Computed values

With rev-vdW-DF2, we obtain for CH₃CHOH on Mo(110) at an initial Cp coverage of 2.3 nm⁻² (1.75 nm² cell) (remark: this method missed its lab check on clean surfaces; the clean surface's cell may differ in width) a change in adsorption energy relative to the clean surface (positive = weaker binding) of 0.17 eV. With RPBE//rev-vdW-DF2, we obtain for RuO₄(ads) on H-precovered Ru(10-15) with an H areal density of 14.8 × 10^14 cm⁻² (1.35 nm² cell) (remark: the same calculation in rev-vdW-DF2 missed its lab check on clean surfaces; the layer rearranges into a higher form than its reference, and a lower one may exist; it may split as it lands; the layer has a lower arrangement that the search missed) a change in adsorption energy relative to the clean surface (positive = weaker binding) of 2.48 eV. With r²SCAN+rVV10//rev-vdW-DF2, we obtain for Rh(C₂H₄)₂(acac) adsorbed on Rh(211) precovered with 7.9 NH per nm² (1.78 nm² cell, acac: acetylacetonate) (remark: the same calculation in rev-vdW-DF2 missed its lab check on clean surfaces; the slab's lower magnetic state isn't used; it binds differently on the clean surface) a change in adsorption energy relative to the clean surface (positive = weaker binding) of 1.81 eV. Calculations on SiHI2 adsorbed on Si-terminated NbSi2(10-12) precovered with 5.2 I per nm² (1.53 nm² cell) with r²SCAN+rVV10//rev-vdW-DF2 (remark: the same calculation in rev-vdW-DF2 missed its lab check on clean surfaces; the surface itself rearranges; an adsorbed state may be short-lived) yield a change in adsorption energy relative to the clean surface (positive = weaker binding) of 0.62 eV. Calculations on oxygen atom on iridium (211) at a MeCp precoverage of 1.6 per nm² (1.82 nm² cell) with RPBE//rev-vdW-DF2 (remark: the same calculation in rev-vdW-DF2 missed its lab check on clean surfaces; the clean surface's cell may differ in width) yield a change in adsorption energy relative to the clean surface (positive = weaker binding) of 0.00 eV. Calculations on Al(CH3)2 adsorbed on Al-terminated θ-CuAl2(001) precovered with 2.2 hfac per nm² (1.83 nm² cell, hfac: hexafluoroacetylacetonate) with RPBE//rev-vdW-DF2 (remark: the same calculation in rev-vdW-DF2 missed its lab check on clean surfaces; the layer rearranges into a lower form than its reference; the layer has a lower arrangement that the search missed; the search may have missed a lower arrangement of the layer; the clean surface's cell may differ in width) yield a change in adsorption energy relative to the clean surface (positive = weaker binding) of 0.48 eV. Calculations on atomic H adsorbed on Co/Si-terminated CoSi(100) precovered with 2.6 acac per nm² (1.56 nm² cell, acac: acetylacetonate) with rev-vdW-DF2 (remark: this method missed its lab check on clean surfaces; the clean surface's cell may differ in width) yield a change in adsorption energy relative to the clean surface (positive = weaker binding) of 0.05 eV. With r²SCAN+rVV10//rev-vdW-DF2, we obtain for SiH₃Cl adsorbed on Si-terminated IrSi(011) (axes b < a < c) carrying 8.9 preadsorbed Cl per nm² (1.57 nm² cell) (remark: the same calculation in rev-vdW-DF2 missed its lab check on clean surfaces; an adsorbed state may be short-lived) a change in adsorption energy relative to the clean surface (positive = weaker binding) of 0.14 eV. Calculations on AlH(CH₃)₂ on Al/Sc-terminated Al₃Sc(111) with 5.2 preadsorbed I atoms/nm² (1.16 nm² cell) with r²SCAN+rVV10//rev-vdW-DF2 (remark: the same calculation in rev-vdW-DF2 missed its lab check on clean surfaces; an adsorbed state may be short-lived; it binds differently on the clean surface) yield a change in adsorption energy relative to the clean surface (positive = weaker binding) of 0.52 eV. With rev-vdW-DF2, we obtain for Ti(C6H6)2 adsorbed on Si-terminated C54-TiSi2(111) precovered with 13.2 H per nm² (1.82 nm² cell) (remark: this method missed its lab check on clean surfaces; the surface itself rearranges; the layer rearranges into a lower form than its reference; the layer has a lower arrangement that the search missed; the search may have missed a lower arrangement of the layer; may include a further rebuilding of the surface; it binds differently on the clean surface) a change in adsorption energy relative to the clean surface (positive = weaker binding) of 0.28 eV. Calculations on Rh(CH₂CHCH₂) adsorbed on the Al/Rh-terminated (110) surface of RhAl precovered with Al at 11.9 nm⁻² (1.01 nm² cell) with r²SCAN+rVV10//rev-vdW-DF2 (remark: the same calculation in rev-vdW-DF2 missed its lab check on clean surfaces; it binds differently on the clean surface) yield a change in adsorption energy relative to the clean surface (positive = weaker binding) of -2.37 eV. With rev-vdW-DF2, we obtain for SiHI₂ adsorbate on delta-Ni₂Si(100) indexed with b < a < c, Ni termination, precovered with Cl at 5.7 nm⁻² (1.05 nm² cell) (remark: this method missed its lab check on clean surfaces; an adsorbed state may be short-lived) a change in adsorption energy relative to the clean surface (positive = weaker binding) of 0.82 eV. Calculations on MoBr₄ on Si-terminated Mo₃Si(110) with 3.7 preadsorbed N(CH₃)₂ per nm² (1.35 nm² cell) with rev-vdW-DF2 (remark: this method missed its lab check on clean surfaces; the layer rearranges into a higher form than its reference, and a lower one may exist; it may split as it lands; the search may have missed a lower arrangement of the layer) yield a change in adsorption energy relative to the clean surface (positive = weaker binding) of 1.35 eV. With r²SCAN+rVV10//rev-vdW-DF2, we obtain for SiH2Cl2 adsorbed on Si-terminated TaSi2(10-12) precovered with 9.2 Cl per nm² (1.53 nm² cell) (remark: the same calculation in rev-vdW-DF2 missed its lab check on clean surfaces; the surface itself rearranges; the layer rearranges into a lower form than its reference; it may split as it lands; an adsorbed state may be short-lived; may include a further rebuilding of the surface; the layer is metastable; it binds differently on the clean surface) a change in adsorption energy relative to the clean surface (positive = weaker binding) of 0.59 eV.